[DFT-r2SCAN] Y5NiPb3 [P6_3/mcm], neutral Y_Pb center, 36-atom host supercell: D(E) averaged from about 0.4 eV below to about 0.4 eV above EF = 0.728 states/eV per atom
[vdW-DF3-opt1] Hf4GeC2Bi [P-6m2]: D(E) averaged from about 0.4 eV below to about 0.4 eV above EF = 0.423 states/eV per atom
[DFT-HSE06] Ni6TiSiGe3 [P-6m2]: D(E) averaged from about 0.4 eV below to about 0.4 eV above EF = 0.385 states/eV per atom, Ni6TiGe4–Ni6TiSi4 mixing energy (P-6m2 endmembers as reference) = -13.37 meV atom⁻¹
[mBEEF] La4Rh3 [I-43d]: D(E) averaged from about 0.4 eV below to about 0.4 eV above EF = 0.558 states/eV per atom
[DFT-PBEsol] LaNi2Ga5 [Immm]: D(E) averaged from about 0.4 eV below to about 0.4 eV above EF = 0.350 states/eV per atom, Hill-averaged shear modulus GH = 54.55 GPa, Hill-averaged Young's modulus = 138.9 GPa, largest normal-mode wavenumber at the simulation cell's Brillouin-zone center = 322.5 1/cm, polycrystalline Poisson's ratio ν (Hill average) = 0.273, longitudinal wave velocity of the polycrystalline aggregate = 4.791 km s⁻¹
[HSEsol] Y4SiSb2 [I-42d], Pb_Sb center, substituted fraction x = 1/8: D(E) averaged from about 0.4 eV below to about 0.4 eV above EF = 0.668 states/eV per atom
[DFT-r2SCAN] HfPTe [C2/m], neutral Te vacancy, 30-atom cell: D(E) averaged from about 0.4 eV below to about 0.4 eV above EF = 0.180 states/eV per atom
[SOGGA11] Sc6GeSe2S3 [C2/m]: D(E) averaged from about 0.4 eV below to about 0.4 eV above EF = 0.458 states/eV per atom
[DFT (LDA)] Y3RhPd2InSn2 [Cm], neutral Pd_i center, 27-atom host supercell: D(E) averaged from about 0.4 eV below to about 0.4 eV above EF = 0.498 states/eV per atom
[DFT-PBEsol] La2Rh4CuSn3 [P-4m2], neutral V_La center, 30-atom host supercell: D(E) averaged from about 0.4 eV below to about 0.4 eV above EF = 0.558 states/eV per atom
[DFT-HSE06] Sc4Zr [C2/m], Hf_Sc center, substituted fraction x = 1/24: D(E) averaged from about 0.4 eV below to about 0.4 eV above EF = 1.087 states/eV per atom
[r2SCAN+SOC] MgIrZn2O6 [R3]: D(E) averaged from about 0.4 eV below to about 0.4 eV above EF = 0.443 states/eV per atom
[r2SCAN+rVV10] V2Cr3 [I4/mmm], Sn_V center, substituted fraction x = 1/10: D(E) averaged from about 0.4 eV below to about 0.4 eV above EF = 0.860 states/eV per atom
[DFT-HSE06] Ti2VC3 [I4/mmm]: D(E) averaged from about 0.4 eV below to about 0.4 eV above EF = 0.264 states/eV per atom
[r2SCAN+SOC] Ti3WCu2 [P4/mmm]: D(E) averaged from about 0.4 eV below to about 0.4 eV above EF = 1.080 states/eV per atom
[DFT-r2SCAN] InCoTiS3 [P2_1/m], neutral S_i center, 36-atom host supercell: D(E) averaged from about 0.4 eV below to about 0.4 eV above EF = 0.303 states/eV per atom, spin polarization near the Fermi level = -23.76 %, net spin magnetic moment per cell = 9.641 μ_B, maximum atom-resolved spin moment = 1.762 μ_B